## amorphous Al2O3, reaction Al-O + NH3 → Al-NH2 + H-O of one molecule with one Al-O bond, at one 1.75 Å bond picked for a low product, with the attacked Al bonded to 4 O, and the leaving O to 2 Al at an angle of 141° to the bond, before the molecule comes
r²SCAN+rVV10 results
remark: a learned potential made the glass
Bader charge of the attacked Al: 2.49 e
Bader charge of the leaving O: -1.64 e